Simulation summary

With HSE06 on r2SCAN geometries, we obtain for an O atom (bonded to 2 In, 1 Ga and 1 Zn; 2.65 Å from the defect) at interstitial H (charge -1; as H on metal; nearest metals Ga at 1.6 Å, Ga at 2.5 Å, In at 2.7 Å, Ga at 3.2 Å and Ga at 3.8 Å) in low-density amorphous InGaZnO4 (5.24 g/cm³) (remark: such values missed their lab check; a learned potential made the glass; usually not the lowest form at this charge) a C_Q(¹⁷O) of 2.54 MHz.